Computed values

ordered Hf0.5Zr0.5VS4 in P2/m, spins ferromagnetic / LDA / D(E) averaged from about 0.4 eV below to about 0.4 eV above EF: 0.561 states/eV per atom / spin polarisation near the Fermi level: 37.01 % / largest on-site spin moment: 0.698 μ_B
Ta2WCo9 in P-3m1 / rSCAN / D(E) averaged from about 0.4 eV below to about 0.4 eV above EF: 0.829 states/eV per atom
Ru11Pt in Pmm2, +1.5% uniaxial strain along [100], other dimensions held / PBE / D(E) averaged from about 0.4 eV below to about 0.4 eV above EF: 0.929 states/eV per atom / energy relative to the unstrained structure: 4.795 meV per atom / uniaxial normal stress (compression negative): 7.557 GPa
TaReS2Se2 in P3m1 / LDA / D(E) averaged from about 0.4 eV below to about 0.4 eV above EF: 0.652 states/eV per atom / largest on-site spin moment: 0.001 μ_B
Ta2MoCo9 in R-3m, +0.8% uniaxial strain along [0001] / r2SCAN / D(E) averaged from about 0.4 eV below to about 0.4 eV above EF: 0.834 states/eV per atom
ordered Si3.5Ge0.5C3 in R3m, at 2 GPa / rev-vdW-DF2 / D(E) averaged from about 0.4 eV below to about 0.4 eV above EF: 0.128 states/eV per atom
Li8WO6 in R-3, -3% biaxial strain in the (0001) plane / PBE (remark: doubtful) / D(E) averaged from about 0.4 eV below to about 0.4 eV above EF: 0.430 states/eV per atom
ordered TiGe0.25Si1.75 in C2 / r2SCAN / D(E) averaged from about 0.4 eV below to about 0.4 eV above EF: 0.341 states/eV per atom
VSnTe4 in P3m1, no spin / LDA (VWN) / D(E) averaged from about 0.4 eV below to about 0.4 eV above EF: 0.955 states/eV per atom
spinel ZnNi2O4, no spin / PBEsol (remark: doubtful) / D(E) averaged from about 0.4 eV below to about 0.4 eV above EF: 0.831 states/eV per atom
ZrMnSi in Pnma, no spin / r2SCAN (remark: doubtful) / D(E) averaged from about 0.4 eV below to about 0.4 eV above EF: 0.940 states/eV per atom
spinel CuAl2O4, on the lattice of CuGa2O4 / PBEsol / D(E) averaged from about 0.4 eV below to about 0.4 eV above EF: 0.503 states/eV per atom / spin polarisation near the Fermi level: -70.79 % / polycrystalline shear modulus in the Voigt-Reuss-Hill approximation: 55.21 GPa / Young's modulus (Voigt–Reuss–Hill average): 145.2 GPa / elastic stiffness c11: 180.3 GPa / elastic stiffness c12: 105.7 GPa
Li7Pb2 in Cmmm, -0.75% uniaxial strain along [100] / vdW-DF-C09 / D(E) averaged from about 0.4 eV below to about 0.4 eV above EF: 0.188 states/eV per atom
FeCoSi4 in P4/mmm / r2SCAN / D(E) averaged from about 0.4 eV below to about 0.4 eV above EF: 0.558 states/eV per atom / E − E(R-3m ordering): 4.295 meV per atom
Y2Bi2AsCl in P3m1 / PBE+D3(BJ) / D(E) averaged from about 0.4 eV below to about 0.4 eV above EF: 0.666 states/eV per atom
L12 MnPt3 in Pm-3m, spins alternating (110) planes / optB88-vdW / D(E) averaged from about 0.4 eV below to about 0.4 eV above EF: 0.857 states/eV per atom / largest on-site spin moment: 3.720 μ_B / energy relative to the FM-initialized state: 13.86 meV per Mn atom [lab value: MnPt3 (Cu3Au type, Pm-3m): ordered moment 3.6 μB (for Mn, 77 K, atomically ordered)]